With PET-OMAD-S (machine-learned potential), we obtain for TiMoCSn in #25 a softest optical mode frequency at q = 0 (negative if unstable) of -101.4 cm-1.

Calculations on Al2PAs in #160 with LDA yield a softest optical mode frequency at q = 0 (negative if unstable) of 85.17 cm-1.

With PET-OMat-S (machine-learned potential), we obtain for TaW4 in #69 (remark: without LO-TO splitting) a maximum zone-center phonon frequency (no LO-TO splitting) of 205 cm-1.

Calculations on a sheet of SnGeSeTe with GGA-PBE (remark: doubtful) yield an electron affinity χ of 3.20 eV.

With GGA-PBE, we obtain for IrCu in P-6m2 (+0.75% biaxial strain in the (0001) plane) a density of states within about 0.2 eV of the Fermi energy of 1.275 states/eV per atom, an average Fermi velocity of 2.823 10⁵ m/s and an elastic strain energy of 1.943 meV per atom.

With GGA-PBEsol, we obtain for GeSiO4 in I41md (+1% uniaxial strain along [110]) a harmonic average of the effective mass of holes over crystal directions of 1.257 m_e, an elastic strain energy of 0.527 meV per atom and a uniaxial stress σ (positive in tension) of 2.267 GPa.

With MACE-MPA-0 (machine-learned potential), we obtain for a nanosheet of SbVSe4 (+1.6% uniaxial strain in its plane, at right angles to a shortest lattice vector) an elastic strain energy of 1.379 meV per atom and a σ2D (uniaxial, tensile positive) of 0.673 N/m.

Calculations on HgZnSnS4 in #82 (-3% uniaxial strain along [110]) with PET-OMat-S (machine-learned potential) yield an elastic strain energy of 2.883 meV per atom and a uniaxial stress σ (positive in tension) of -1.221 GPa.